Simulation summary

Calculations on rhombohedral W3Mo3Al2(11-20) in R32, rhombohedral with DFT-r2SCAN yield an E_surf of 3.1 J/m².
Calculations on the (001) surface of LaYTiO5 in P21/m with DFT-r2SCAN yield an E_surf of 0.4 J/m².